compound	space group	system	theory	remark	result
bare (110) face of molybdenum	-	reaction Mo(PhEt)2 → C16H19Mo* + H* (by C-H scission; Mo(PhEt)2 = bis(ethylbenzene)molybdenum) at a full inhibitor layer of pyridine (bound by pyridine → C5H4N* + ½ H2; 4.6 per nm²), less one molecule per cell,, slab cell with a surface area of 1.54 nm²	optB88-vdW//r²SCAN+rVV10	not checked against measurements; a spectator ligand has slipped on or left its metal; a structure isn't fully relaxed	ΔETS (vs. separated reactants) 0.98 eV; transition-state destabilization by the inhibitor (positive if raised), inhibited minus uninhibited surface at their respective best sites 3.85 eV; ΔE_rxn (separated reactants → adsorbed products) -0.26 eV
amorphous gallium-zinc oxide (1:5 Ga:Zn)	-	O atom (bonded to 1 Ga and 3 Zn; 3.42 Å from the defect) at an O vacancy holding one H (charge -1; as H on metal; the missing O was bonded to 4 Zn; nearest metals Zn at 1.4 Å, Zn at 1.6 Å, Zn at 1.8 Å, Zn at 2.2 Å and Zn at 3.6 Å)	LAK on r²SCAN geometries	such values missed their lab check; a learned potential made the glass; metals trap two of the electrons, and in HSE06 such forms are almost never as stable as charge +1	NQCC C_Q for ¹⁷O -2.56 MHz
dissociation of adsorbed HN(CH3)2 into adsorbed N(CH3)2 and an adsorbed H atom on Si-terminated MnP-type RhSi(011) (axes b < a < c)	-	-	RPBE//rev-vdW-DF2	not checked against measurements	ΔE of reaction with adsorbates at infinite separation 0.12 eV
an adlayer of SiF on Si-terminated IrSi(011) (axes b < a < c)	-	1.57 nm² cell	RPBE//rev-vdW-DF2	not checked against measurements	adlayer formation energy per adsorbate at 0.6 nm⁻², from HF(g), SiH4(g) and H2(g) -1.80 eV; adlayer formation energy per adsorbate at 2.5 nm⁻², from HF(g), SiH4(g) and H2(g) -1.97 eV; adlayer formation energy per adsorbate at 5.1 nm⁻², from HF(g), SiH4(g) and H2(g) -1.88 eV; adlayer formation energy per adsorbate at 5.7 nm⁻², from HF(g), SiH4(g) and H2(g) -1.75 eV; adlayer formation energy per adsorbate at 6.4 nm⁻², from HF(g), SiH4(g) and H2(g) -1.64 eV; adlayer formation energy per adsorbate at 7.6 nm⁻², from HF(g), SiH4(g) and H2(g) -1.40 eV
α-quartz SiO2(0001) with a geminal silanol density of 9.7 nm⁻²	-	etch step (*O)2Si(OH)2 + HCOOH(g) → (*O)Si(OCHO)(OH)2 + *OH (HCOOH breaking the Si-O back bond), 1.44 nm² slab model	r²SCAN+rVV10	charges from the smooth valence density	combined Bader charge at the saddle point of the atoms originally in the gas phase -0.11 e; combined Bader charge of the atoms originally in the gas phase, with the products still adsorbed -0.12 e
bare 4H-SiC(11-20)	-	etch step CH3F(g) → CH3 (on 1 Si) + F (on 1 Si) (CH3F breaking its C-F bond), A = 1.07 nm² per surface cell	HSE06-D3(BJ)//r²SCAN+rVV10	not checked against measurements; a lower path may exist; a spin crossing wasn't calculated; its electronic state is in doubt	backward reaction barrier 3.25 eV
diamond cubic Si	Fd-3m	Nb on Si's site, charge -1, spin 1, about Td symmetry, nucleus: Nb with 4 Si at 2.50 Å, part of the defect and with the most spin	r²SCAN on HSE06 geometries	-	site spin magnetisation (Voronoi-cell integration) 1.323 electrons
zinc-blende GaP	F-43m	vacancy of Ga next to a vacancy of P, charge +2, spin 1, about Cs symmetry, nucleus: Ga with 4 P at 2.35 to 2.37 Å, 4.43 Å from the atom with the most spin, mean of 2 alike	DFT-HSE06	the isotropic part lacks core polarization	isotropic hf interaction constant a of ⁶⁹Ga -21.8 MHz; dipolar hyperfine coupling T(⁶⁹Ga) (A∥ = A_iso + 2T) 0.81 MHz
BN (boron nitride)	F-43m, #216	(V_B + O_N) complex, charge -2, C3v symmetry, atom: the defect's O, with 3 B as neighbours	RPBE at r²SCAN's lattice	-	Einstein wavenumber ν̃_E in the stiffest direction with the remaining atoms held fixed 736 cm-1
amorphous Si3N4 with 4.3 NH2 and 4.3 NH per nm²	-	reaction N-H* + SiPh(OMe)3 → N-SiPh(OMe)2* + MeOH (SiPh(OMe)3 = trimethoxy(phenyl)silane), 1.16 nm² cell	HSE06-D3(BJ)//r²SCAN+rVV10	r2SCAN+rVV10 missed its lab check on barriers; its edge-sharing tetrahedra may be unusually reactive; one patch of a glass that a learned potential made; the slab has a lower form	ΔETS (vs. separated reactants) 0.22 eV
nitrogen loss from adsorbed HfNBr2 (HfNBr2* → HfBr2* + N*) on the Hf/N-terminated HfN(100) slab	-	-	r²SCAN+rVV10//rev-vdW-DF2	this method puts whole depositions too far uphill; the program warned about an electronic state	ΔE of reaction with adsorbates at infinite separation 2.37 eV
N on O's site in amorphous Ga-Zn oxide (Ga:Zn = 2:1)	-	at an O site originally bonded to Ga at 1.84 Å, Ga at 1.86 Å, Ga at 1.89 Å, Fermi level at the conduction band minimum, against ½N2 and ½O2	DD-PBE0	a learned potential made the glass; not checked against measurements, and a related check on crystals missed; a single hole may be bound too weakly; one site in one model	formation energy of the defect in the 0 charge state 4.56 eV
NiCl2 (10-14)	-	reaction Ni(THF)* + THF(g) → Ni(THF)2* at a top Ni atom (originally bonded to 5 Cl), A = 1.44 nm² per surface cell	HSE06-D3(BJ)//r²SCAN+rVV10	not checked against measurements	energy change on ligand uptake 0.08 eV
wurtzite-structure Al0.67Sc0.33N with 12.5% cation-site occupancy by silicon and 4.17% charge-compensating metal-site vacancies	-	fully relaxed Al24Sc16Si6N48 supercell, one special quasi-random structure	DFT (LDA)	-	longitudinal wave velocity along the c axis at constant electric displacement 8.57 km s⁻¹
CrB-type tantalum monoboride	-	r2SCAN-relaxed structure, c < a < b	r²SCAN + Boltzmann transport with a constant mean free path	this method missed its lab check	Hall carrier density at 295 K from the absolute value of the average Hall coefficient 0.999 ×10²² cm⁻³; μH/λ at 295 K (mean free path λ in nm) 4.30 cm² V⁻¹ s⁻¹
free-standing (110) slab of polar orthorhombic (Pca21) Hf0.5Zr0.5O2 with 8 cation layers	-	polar c axis, layer-by-layer Hf/Zr ordering, no adsorbates	one-shot HSE06 on r²SCAN+rVV10 orbitals and geometries	not checked against measurements; the k-mesh can miss a band edge	ionisation energy I (mean of top and bottom faces) 6.59 eV; electron affinity E_vac − EC (avg. of both sides) 1.37 eV; computed band gap (counting any surface states) 5.22 eV